{"compound": "perovskite-phase BaTiO3 with 1 magnesium and 2 tantalum co-substituted for titanium in every 8 formula units", "system": "lowest-energy configuration found, zero stress, space group Cm, pseudocubic axes with a ≤ b ≤ c", "method": "PBEsol on r2SCAN+rVV10 geometries", "remark": "this method missed its lab check", "optical permittivity along a": 5.49, "optical permittivity along b": 5.48, "optical permittivity along c": 5.48}